DFT results

| compound | symmetry | method | result |
|---|---|---|---|
| AlNi14Co | Amm2 | DFT (r2SCAN) | saturation magnetisation μ_0M_s 0.73 T; electron spin polarisation at ε_F -67 % |
| AuRh3Y4 | P4/mmm | DFT (r2SCAN) | volume-specific absorption cross-section σ_abs/V of a small sphere in H₂O (400–700 nm) 25 μm²/μm³; volume-specific absorption cross-section σ_abs/V of a small sphere in H₂O (700–1350 nm) 5.9 μm²/μm³ |
| 1T-CoTe2 | - | r²SCAN+rVV10 | reflectance at a wavelength of 450 nm 51 %; reflectance at a wavelength of 550 nm 55 %; reflectance at a wavelength of 633 nm 53 %; reflectance at a wavelength of 650 nm 52 % |
| Fe6MnCr | R-3m | DFT (r2SCAN) | atomic volume 12 Å³/atom |
| Li3LaY2Te6 | C2/m | hybrid DFT (HSE06) | calculated lowest direct bandgap 2.20 eV; calculated band gap with SOC 1.31 eV; calculated direct gap E_g,dir with spin-orbit coupling included 2.08 eV |
| Y8C4O3 | C2/m | DFT (r2SCAN) | plasma frequency ω_p 1.37 eV; Fermi velocity v_F (rms) 2.23 ×10⁵ m/s; interconnect figure of merit ρλ 77.0 ×10⁻¹⁶ Ω m²; minimum plasma energy ħω_p 1.29 eV; largest intraband plasma frequency 1.53 eV; ρ × λ (best axis) 56.0 ×10⁻¹⁶ Ω m² |
| Al3Ru4Ti | I4/mmm | DFT (r2SCAN) | reflectance at a wavelength of 450 nm 46 %; reflectance at a wavelength of 550 nm 39 %; reflectance at a wavelength of 633 nm 39 %; reflectance at a wavelength of 650 nm 40 % |
| MgAl(HPO4)(PO4)·2H2O | P21 | DFT (r2SCAN) | elastic modulus c11 85.1 GPa; elastic modulus c12 22.1 GPa; elastic modulus c13 15.9 GPa; elastic modulus c22 85.2 GPa; elastic modulus c23 30.8 GPa; elastic modulus c33 94.6 GPa |
| ThLiCsTe3 | Cmcm | r²SCAN with spin–orbit coupling | band gap E_g including spin-orbit coupling (r2SCAN) 1.88 eV |
| PdCu2K3F9 | P4/mmm | DFT (r2SCAN) | enthalpy of formation -2.3 eV/atom |
| Sn3SrNa2O8 | R3m | hybrid DFT (HSE06) | calculated lowest direct bandgap 3.66 eV; calculated band gap with SOC 3.55 eV; calculated direct gap E_g,dir with spin-orbit coupling included 3.66 eV |
| C16H14Ag4I5N | Pc | r²SCAN+rVV10 shifted to the HSE06 gap | calculated absorption onset relative to the band gap 0.29 eV; threshold energy for direct absorption of 10 per micrometer 3.89 eV; 589 nm absorption coefficient due to k-conserving transitions 0.28 per μm; photovoltaic efficiency limit of a 0.5 μm film from direct optical transitions 13.9 % |
| MgPtCuIn | F-43m | DFT (r2SCAN) | CIELAB lightness 73; redness (a*) 17; CIELAB b* -7; colour coordinate C* (CIELAB) 19 |
| Zn2MgSb2 | P-3m1 | DFT (r2SCAN) | plasma frequency ω_p 1.85 eV; Fermi velocity v_F (rms) 5.23 ×10⁵ m/s; interconnect figure of merit ρλ 82.1 ×10⁻¹⁶ Ω m²; minimum plasma energy ħω_p 1.78 eV; largest intraband plasma frequency 1.89 eV; ρ × λ (best axis) 78.5 ×10⁻¹⁶ Ω m² |
| VZnNaF6 | P-31c | r²SCAN+U | magnetic moment on the vanadium atom 1.55 Bohr magnetons |
| Ni6Sb2P | P-62m | DFT (r2SCAN) | enthalpy of formation -0.2 eV/atom |